First-principles data

[r2SCAN+rVV10] GaGeAt in No. 63: energy of formation = -0.2 eV/atom
[r2SCAN+rVV10] Ba7As3 in No. 186: energy of formation = -1.0 eV/atom
[r²SCAN] Ca4Y3S8 in No. 12: energy of formation = -2.4 eV/atom
[r²SCAN] Y2CoAgC in No. 123: energy of formation = -0.4 eV/atom
[r²SCAN] TiMnFeSn in No. 216: energy of formation = -0.2 eV/atom
[r²SCAN] Ru5Ga4Ge in No. 123: energy of formation = -0.3 eV/atom
[r²SCAN] Ag2MnSe3 in No. 15: energy of formation = -0.3 eV/atom
[r²SCAN] FrReO4 in No. 88: energy of formation = -2.0 eV/atom